## LiHgTl3Sb4 [P-43m]
r²SCAN+rVV10 results
enthalpy of formation: 0.0 eV/atom

## Pt3P4 [P21/c, #14]
r²SCAN+rVV10 results
enthalpy of formation: -0.6 eV/atom

## NiIn3O6 [R-3, #148]
r²SCAN+U results
enthalpy of formation: -1.6 eV/atom

## Ag3InGeO5 [P-1, #2]
r2SCAN results
enthalpy of formation: -1.1 eV/atom

## Sr5PtC2S2 [Cm, #8]
r2SCAN results
enthalpy of formation: -1.2 eV/atom

## NbMoO2Br4 [C2/c, #15]
r²SCAN+U+rVV10 results
enthalpy of formation: -1.4 eV/atom

## Pt2TeSe4 [P21/m, #11]
r²SCAN+rVV10 results
enthalpy of formation: -0.4 eV/atom

## NbRuWTe6 [P21, #4]
r²SCAN+rVV10 results
enthalpy of formation: -0.3 eV/atom

## Fe4Mo3O14 [P42/mnm, #136]
r²SCAN+U results
enthalpy of formation: -1.8 eV/atom

## InRhTiO5 [P1, #1]
r2SCAN results
enthalpy of formation: -2.1 eV/atom

## CrV2O5 [Cc]
HSE06 results
enthalpy of formation: -2.6 eV/atom

## Cs2AgErBr6 [Fm-3m, #225]
r2SCAN results
enthalpy of formation: -1.8 eV/atom

## VTlH [P21/m], no spin
r2SCAN results
enthalpy of formation: 0.3 eV/atom

## HfV2Co [Pmn21]
r2SCAN results
enthalpy of formation: -0.2 eV/atom

## Sr8Ni4O15 [Pmmm]
r2SCAN results
enthalpy of formation: -2.3 eV/atom

## Fe2IrPd [R-3m, #166]
r2SCAN results
enthalpy of formation: -0.1 eV/atom

## CrNb4S8 [R3m, #160]
r²SCAN+rVV10 results
enthalpy of formation: -1.3 eV/atom

## Cu3O4 [P21/c]
r2SCAN results
enthalpy of formation: -0.7 eV/atom

## W4B [I-4m2, #119]
r2SCAN results
enthalpy of formation: -0.1 eV/atom

## V2MoO8 [P-1, #2]
r²SCAN+rVV10 results
enthalpy of formation: -2.3 eV/atom

## La2CuNiO5 [C2/c, #15]
r²SCAN+U results
enthalpy of formation: -2.5 eV/atom

## LaSmSiO5 [I4/mmm, #139]
r2SCAN results
enthalpy of formation: -3.4 eV/atom

## InZrSbO6 [Pnc2, #30]
r²SCAN+rVV10 results
enthalpy of formation: -2.4 eV/atom

## Zr8TaN9 [I4/mmm, #139]
r2SCAN results
enthalpy of formation: -1.8 eV/atom

## TlGeSe3 [P21/c, #14]
r2SCAN results
enthalpy of formation: -0.4 eV/atom

## LaCuZrN2 [Pm, #6]
r2SCAN results
enthalpy of formation: -1.3 eV/atom

## SrMn2As2 [I4/mmm]
r2SCAN results
enthalpy of formation: -0.9 eV/atom

## NiAgZnBi2 [P1, #1]
r²SCAN+rVV10 results
enthalpy of formation: -0.1 eV/atom

## rutile-type silica
PBE0 results
enthalpy of formation: -2.8 eV/atom
expt.: formation enthalpy -874.4 kJ/mol, or -3.0207 eV/atom (stishovite, 298 K)

## V2CuSn [P4mm]
r2SCAN results
enthalpy of formation: 0.0 eV/atom

## Y3SnAs2 [P-3m1]
r2SCAN results
enthalpy of formation: -1.4 eV/atom

## SrV2O4Se2 [P21, #4]
r2SCAN results
enthalpy of formation: -2.2 eV/atom